{"formula": "wurtzite aluminum nitride", "case": "Ge–Ge complex (Ge_{Al}–Ge_{Al}), charge -1, spin 1/2, about Cs symmetry, nucleus: N with 3 Al at 1.81 to 1.93 Å and 1 Ge at 1.88 Å, 1.88 Å from the atom with the most spin", "xc": "DD-PBE0 on HSE06 geometries", "remark": "this charge is never the stable one", "isotropic ¹⁴N hyperfine coupling a [MHz]": 19.9, "axial ¹⁴N hyperfine coupling b (A∥ = a + 2b) [MHz]": 5.46, "quadrupole coupling eQVzz/h of ¹⁴N [MHz]": -2.21, "net spin on the atom (in its Voronoi cell) [electrons]": 0.117}
{"formula": "BN", "sg": "F-43m", "case": "Si on B's site next to interstitial H, charge +1, spin 1/2, about C3v symmetry, nucleus: N with 4 B at 1.53 to 1.57 Å, 3.13 Å from the atom with the most spin, mean of 3 alike", "xc": "HSE06", "remark": "this charge is never the stable one", "isotropic ¹⁴N hyperfine coupling a [MHz]": 5.88, "axial ¹⁴N hyperfine coupling b (A∥ = a + 2b) [MHz]": 0.61, "quadrupole coupling eQVzz/h of ¹⁴N [MHz]": -0.16, "field-gradient asymmetry η": 0.46, "net spin on the atom (in its Voronoi cell) [electrons]": 0.010, "net s spin on the atom (in its PAW sphere) [electrons]": 0.002}
{"formula": "wurtzite gallium nitride", "sg": "P6₃mc, hexagonal", "case": "As–Ca complex (As_{N}–Ca_{Ga}), charge +2, spin 1/2, about C1 symmetry, nucleus: N with 1 As at 1.88 Å, 2 Ga at 1.95 to 1.96 Å and 1 Ca at 2.22 Å, 1.88 Å from the atom with the most spin", "xc": "DD-PBE0 on HSE06 geometries", "isotropic ¹⁴N hyperfine coupling a [MHz]": 3.87, "axial ¹⁴N hyperfine coupling b (A∥ = a + 2b) [MHz]": 5.76, "quadrupole coupling eQVzz/h of ¹⁴N [MHz]": 3.81, "net spin on the atom (in its Voronoi cell) [electrons]": 0.100}